| Formula | Space group | System | Method | Remark | Result |
|---|---|---|---|---|---|
| CoTeI | Pmmn | +1.6% uniaxial strain along [100] | PBEsol+DMFT | - | largest lasting moment of a d shell in the paramagnet 0.193 μB; largest instantaneous moment of a d shell 1.360 μB; mass enhancement of the quasiparticles 1.539 |
| Nb6VAl | Pm-3 | - | PBEsol+DMFT | - | largest lasting moment of a d shell in the paramagnet 0.505 μB; largest instantaneous moment of a d shell 1.971 μB; mass enhancement of the quasiparticles 1.214 |
| PdSe2 | P2_1/c, #14 | (001) biaxial strain, ε = -1% | PBEsol+DMFT | - | largest lasting moment of a d shell in the paramagnet 0.011 μB; largest instantaneous moment of a d shell 0.831 μB |
| B20 NiSi | P2_13, #198 | - | PBEsol+DMFT | - | largest lasting moment of a d shell in the paramagnet 0.033 μB; largest instantaneous moment of a d shell 0.963 μB; mass enhancement of the quasiparticles 1.116 |
| In2Ga2TiN5 | R3m, #160 | using the In2Ga2AlN5 cell parameters | PBEsol+DMFT | - | largest lasting moment of a d shell in the paramagnet 0.227 μB; largest instantaneous moment of a d shell 1.374 μB; mass enhancement of the quasiparticles 1.210 |
| Ti6HfAl | P-6m2, #187 | - | PBEsol+DMFT | - | largest lasting moment of a d shell in the paramagnet 0.168 μB; largest instantaneous moment of a d shell 1.673 μB; mass enhancement of the quasiparticles 1.199 |
| NbCoGa2 | P4/mmm, #123 | - | PBEsol+DMFT | - | largest lasting moment of a d shell in the paramagnet 0.329 μB; largest instantaneous moment of a d shell 1.707 μB; mass enhancement of the quasiparticles 1.510 |
| AgRhS2 | R-3m, #166 | - | PBEsol+DMFT | - | largest lasting moment of a d shell in the paramagnet 0.031 μB; largest instantaneous moment of a d shell 1.162 μB |
| MoCo3 | I4/mmm | - | PBEsol+DMFT | - | largest lasting moment of a d shell in the paramagnet 0.473 μB; largest instantaneous moment of a d shell 1.756 μB; mass enhancement of the quasiparticles 1.627 |
| Sc4TiVNi6 | C2/m, #12 | using the Sc4TiVPd6 cell parameters | PBEsol+DMFT | - | largest lasting moment of a d shell in the paramagnet 0.710 μB; largest instantaneous moment of a d shell 2.071 μB; mass enhancement of the quasiparticles 1.336 |
| Fe2CuAl3 | P4/mmm, #123 | ε_[110] = -1.5%, uniaxial | PBEsol+DMFT | - | largest lasting moment of a d shell in the paramagnet 0.362 μB; largest instantaneous moment of a d shell 1.643 μB; mass enhancement of the quasiparticles 1.472 |
| PtNiIrAl3 | P4mm | - | PBEsol+DMFT | - | largest lasting moment of a d shell in the paramagnet 0.020 μB; largest instantaneous moment of a d shell 0.920 μB; mass enhancement of the quasiparticles 1.055 |
| RhIn | R-3m | - | PBEsol+DMFT | - | largest lasting moment of a d shell in the paramagnet 0.071 μB; largest instantaneous moment of a d shell 1.139 μB; mass enhancement of the quasiparticles 1.137 |
| AlNb2C2 | Immm, #71 | - | PBEsol+DMFT | - | largest lasting moment of a d shell in the paramagnet 0.096 μB; largest instantaneous moment of a d shell 1.690 μB; mass enhancement of the quasiparticles 1.077 |
| VMoN | P4/nmm, #129 | using the TaMoN cell parameters | PBEsol+DMFT | - | largest lasting moment of a d shell in the paramagnet 0.443 μB; largest instantaneous moment of a d shell 1.855 μB; mass enhancement of the quasiparticles 1.453 |
| 2-MnP4 | P-1, #2 | (010) biaxial strain, ε = +2% | PBEsol+DMFT | - | largest lasting moment of a d shell in the paramagnet 0.000 μB; largest instantaneous moment of a d shell 1.683 μB |
| CoBiTe | Pmn2_1, #31 | - | PBEsol+DMFT | - | largest lasting moment of a d shell in the paramagnet 0.173 μB; largest instantaneous moment of a d shell 1.360 μB; mass enhancement of the quasiparticles 1.370 |
| AgMnO2 | C2/m, #12 | (100) biaxial strain, ε = +1% | PBEsol+DMFT | not the ground state | largest lasting moment of a d shell in the paramagnet 3.901 μB; largest instantaneous moment of a d shell 3.978 μB |
| cubic perovskite CaFeO3 | Pm-3m, #221 | - | PBEsol+DMFT | - | largest lasting moment of a d shell in the paramagnet 3.604 μB; largest instantaneous moment of a d shell 3.782 μB |
| Mo3Rh2Ni | P-6m2, #187 | - | PBEsol+DMFT | - | largest lasting moment of a d shell in the paramagnet 0.109 μB; largest instantaneous moment of a d shell 1.786 μB; mass enhancement of the quasiparticles 1.198 |
| ZrNi5As | P4/mmm | - | PBEsol+DMFT | - | largest lasting moment of a d shell in the paramagnet 0.060 μB; largest instantaneous moment of a d shell 1.023 μB; mass enhancement of the quasiparticles 1.279 |
| Nb6AlBi | Pm-3, #200 | - | PBEsol+DMFT | - | largest lasting moment of a d shell in the paramagnet 0.163 μB; largest instantaneous moment of a d shell 1.741 μB; mass enhancement of the quasiparticles 1.125 |
| ScZrV2As2 | I4mm, #107 | - | PBEsol+DMFT | - | largest lasting moment of a d shell in the paramagnet 0.199 μB; largest instantaneous moment of a d shell 1.843 μB; mass enhancement of the quasiparticles 1.221 |
| TiS | P-6m2, #187 | applied [1-100]–[0001] shear of +2.25% | PBEsol+DMFT | - | largest lasting moment of a d shell in the paramagnet 0.051 μB; largest instantaneous moment of a d shell 1.580 μB; mass enhancement of the quasiparticles 1.194 |
| Mn3FeAl4 | P4/mmm, #123 | (110) biaxial strain, ε = +1.5% | PBEsol+DMFT | - | largest lasting moment of a d shell in the paramagnet 2.181 μB; largest instantaneous moment of a d shell 2.703 μB |
| MnLi5 | Cmmm | - | PBEsol+DMFT | not the ground state | largest lasting moment of a d shell in the paramagnet 3.900 μB; largest instantaneous moment of a d shell 3.928 μB |
| TiSnTe | P4/nmm, #129 | - | PBEsol+DMFT | - | largest lasting moment of a d shell in the paramagnet 0.169 μB; largest instantaneous moment of a d shell 1.656 μB; mass enhancement of the quasiparticles 1.225 |
| TiRuCoGa | F-43m, #216 | - | PBEsol+DMFT | - | largest lasting moment of a d shell in the paramagnet 0.064 μB; largest instantaneous moment of a d shell 1.538 μB; mass enhancement of the quasiparticles 1.303 |
| ZrTiSi | P4/nmm, #129 | - | PBEsol+DMFT | - | largest lasting moment of a d shell in the paramagnet 0.281 μB; largest instantaneous moment of a d shell 1.656 μB; mass enhancement of the quasiparticles 1.241 |
| TiSiC2 | P3m1, #156 | - | PBEsol+DMFT | - | largest lasting moment of a d shell in the paramagnet 0.000 μB; largest instantaneous moment of a d shell 1.461 μB |
| LaPd2Au2Ag | Imm2 | - | PBEsol+DMFT | - | largest lasting moment of a d shell in the paramagnet 0.011 μB; largest instantaneous moment of a d shell 0.655 μB; mass enhancement of the quasiparticles 1.009 |
| MnPb2 | I4/mcm, #140 | applied [110]–[001] shear of +3% | PBEsol+DMFT | - | largest lasting moment of a d shell in the paramagnet 3.617 μB; largest instantaneous moment of a d shell 3.736 μB |